First-principles data

According to HSE06, the Sr-H pair (Sr_Hf–H_i) in baddeleyite-type hafnium(IV) oxide (net magnetization 1 μB (q = -2), 0 μB (q = -3)) (remark: one charge is never the lowest (negative U); the pair isn't bound at some charges; such values missed their lab check) has a ΔE_rel at q = -2, initial geometry q = -3 of 1.62 eV and a ΔE_rel at q = -3, initial geometry q = -2 of 2.27 eV.

According to HISS, Te at a substitutional site (TeSi) in c-elemental silicon (net magnetization 1 μB (q = +1), 0 μB (q = 0)) (remark: such values missed their lab check) has a ΔE_rel at q = +1, initial geometry q = 0 of 0.01 eV, a mean number of phonons emitted (Huang–Rhys factor) on relaxing in charge state +1 from the charge 0 geometry of 0.38, a ħω_eff, charge state q = +1, along the +1/0 configuration coordinate of 38 meV, a ΔE_rel at q = 0, initial geometry q = +1 of 0.01 eV, a mean number of phonons emitted (Huang–Rhys factor) on relaxing in charge state 0 from the charge +1 geometry of 0.37 and a ħω_eff, charge state q = 0, along the +1/0 configuration coordinate of 36 meV.

At the r2SCAN level, the Si vacancy (VSi) in alpha-quartz silicon(IV) oxide (total magnetic moment 1 μB for q = -1 and 0 μB for q = -2, metastable configuration at q = -2) (remark: one charge is never the lowest (negative U); such values missed their lab check) shows a ΔE_rel at q = -1, initial geometry q = -2 of 1.07 eV, a mean number of phonons emitted (Huang–Rhys factor) on relaxing in charge state -1 from the charge -2 geometry of 35, a ħω_eff, charge state q = -1, along the -1/-2 configuration coordinate of 23 meV, a ΔE_rel at q = -2, initial geometry q = -1 of 1.22 eV, a mean number of phonons emitted (Huang–Rhys factor) on relaxing in charge state -2 from the charge -1 geometry of 39 and a ħω_eff, charge state q = -2, along the -1/-2 configuration coordinate of 24 meV.

At the HISS level, an Os-on-Si substitution (OsSi) in beta-trisilicon tetranitride (net magnetization 1 μB (q = -3), 2 μB (q = -4)) (remark: one charge is never the lowest (negative U); the spin is unsure; an unsure charge correction; such values missed their lab check) shows a ΔE_rel at q = -3, initial geometry q = -4 of 1.23 eV, a mean number of phonons emitted (Huang–Rhys factor) on relaxing in charge state -3 from the charge -4 geometry of 27, a ħω_eff, charge state q = -3, along the -3/-4 configuration coordinate of 40 meV, a ΔE_rel at q = -4, initial geometry q = -3 of 1.16 eV, a mean number of phonons emitted (Huang–Rhys factor) on relaxing in charge state -4 from the charge -3 geometry of 30 and a ħω_eff, charge state q = -4, along the -3/-4 configuration coordinate of 33 meV.

At the HSE06 level, vanadium (V, which isn't a vacancy) on Ga's site in InGaZnO4 (space group P2/m) (with its cations ordered, net spin 0 μB at charge +2 and 1 μB at charge +1) (remark: such values missed their lab check) shows a ΔE_rel at q = +2, initial geometry q = +1 of 1.11 eV, a mean number of phonons emitted (Huang–Rhys factor) on relaxing in charge state +2 from the charge +1 geometry of 27, a ħω_eff, charge state q = +2, along the +2/+1 configuration coordinate of 36 meV, a ΔE_rel at q = +1, initial geometry q = +2 of 1.22 eV, a mean number of phonons emitted (Huang–Rhys factor) on relaxing in charge state +1 from the charge +2 geometry of 32 and a ħω_eff, charge state q = +1, along the +2/+1 configuration coordinate of 34 meV.

At the HSE06 level, a Rh-on-Zr substitution (RhZr) in monoclinic zirconium(IV) oxide (space group P2_1/c) (net magnetization 1 μB (q = -2), 0 μB (q = -3)) (remark: one charge is never the lowest (negative U); such values missed their lab check) shows a ΔE_rel at q = -2, initial geometry q = -3 of 0.91 eV, a mean number of phonons emitted (Huang–Rhys factor) on relaxing in charge state -2 from the charge -3 geometry of 24, a ħω_eff, charge state q = -2, along the -2/-3 configuration coordinate of 31 meV, a ΔE_rel at q = -3, initial geometry q = -2 of 0.88 eV, a mean number of phonons emitted (Huang–Rhys factor) on relaxing in charge state -3 from the charge -2 geometry of 23 and a ħω_eff, charge state q = -3, along the -2/-3 configuration coordinate of 31 meV.

According to DD-r2SCAN, the vacancy-H pair (V_O–H_i) in beta-gallium sesquioxide (space group C2/m) (O site with 4 Ga ligands, mean bond length 2.01 Å, net spin moment 0 μB when the charge is +3 and 1 μB when it is +2, metastable geometry at charge +2) (remark: one charge is never the lowest (negative U); the pair isn't bound at some charges; such values missed their lab check) has a ΔE_rel at q = +3, initial geometry q = +2 of 1.25 eV, a mean number of phonons emitted (Huang–Rhys factor) on relaxing in charge state +3 from the charge +2 geometry of 27, a ħω_eff, charge state q = +3, along the +3/+2 configuration coordinate of 40 meV and a ħω_eff, charge state q = +2, along the +3/+2 configuration coordinate of 39 meV.

At the HISS level, a Se-on-O substitution (SeO) in corundum (aluminum(III) oxide) (net spin 1 μB at charge +3 and 0 μB at charge +2, in a metastable form at charge +3 and +2) (remark: one charge is never the lowest (negative U); such values missed their lab check) shows a ΔE_rel at q = +3, initial geometry q = +2 of 2.19 eV and a ΔE_rel at q = +2, initial geometry q = +3 of 2.43 eV.

According to r2SCAN, a Si-on-N substitution (SiN) in hexagonal gallium mononitride (total magnetic moment 1 μB for q = +2 and 2 μB for q = +1, metastable configuration at q = +2) (remark: one charge is never the lowest (negative U); the same atoms are lower as another defect; such values missed their lab check) has a ΔE_rel at q = +2, initial geometry q = +1 of 0.35 eV, a mean number of phonons emitted (Huang–Rhys factor) on relaxing in charge state +2 from the charge +1 geometry of 8.7, a ħω_eff, charge state q = +2, along the +2/+1 configuration coordinate of 29 meV, a ΔE_rel at q = +1, initial geometry q = +2 of 0.43 eV, a mean number of phonons emitted (Huang–Rhys factor) on relaxing in charge state +1 from the charge +2 geometry of 9.6 and a ħω_eff, charge state q = +1, along the +2/+1 configuration coordinate of 36 meV.

According to DD-r2SCAN, an Ag-on-Si substitution (AgSi) in 4H-carborundum (Si(h) site, total magnetization 1 μ_B (q = -2) and 0 μ_B (q = -3), metastable structure at q = -3) (remark: such values missed their lab check) has a ΔE_rel at q = -2, initial geometry q = -3 of 0.27 eV, a mean number of phonons emitted (Huang–Rhys factor) on relaxing in charge state -2 from the charge -3 geometry of 3.6, a ħω_eff, charge state q = -2, along the -2/-3 configuration coordinate of 64 meV, a ΔE_rel at q = -3, initial geometry q = -2 of 0.28 eV, a mean number of phonons emitted (Huang–Rhys factor) on relaxing in charge state -3 from the charge -2 geometry of 3.6 and a ħω_eff, charge state q = -3, along the -2/-3 configuration coordinate of 67 meV.

According to HISS, the Si vacancy (VSi) in zinc-blende SiGe (ordered compound, not a random alloy, M_tot(q = -1) = 3 μB, M_tot(q = -2) = 2 μB) (remark: the spin is unsure; such values missed their lab check) has a ΔE_rel at q = -1, initial geometry q = -2 of 0.19 eV, a mean number of phonons emitted (Huang–Rhys factor) on relaxing in charge state -1 from the charge -2 geometry of 14, a ħω_eff, charge state q = -1, along the -1/-2 configuration coordinate of 14 meV, a ΔE_rel at q = -2, initial geometry q = -1 of 0.18 eV, a mean number of phonons emitted (Huang–Rhys factor) on relaxing in charge state -2 from the charge -1 geometry of 12 and a ħω_eff, charge state q = -2, along the -1/-2 configuration coordinate of 15 meV.

At the HISS level, Cr at a substitutional site (CrGe) in diamond-cubic germanium (space group Fd-3m) (net magnetization 2 μB (q = 0), 3 μB (q = -1)) (remark: may be a broken-symmetry spin state; such values missed their lab check) shows a ΔE_rel at q = 0, initial geometry q = -1 of 0.14 eV, a mean number of phonons emitted (Huang–Rhys factor) on relaxing in charge state 0 from the charge -1 geometry of 13, a ħω_eff, charge state q = 0, along the 0/-1 configuration coordinate of 11 meV, a ΔE_rel at q = -1, initial geometry q = 0 of 0.13 eV, a mean number of phonons emitted (Huang–Rhys factor) on relaxing in charge state -1 from the charge 0 geometry of 12 and a ħω_eff, charge state q = -1, along the 0/-1 configuration coordinate of 11 meV.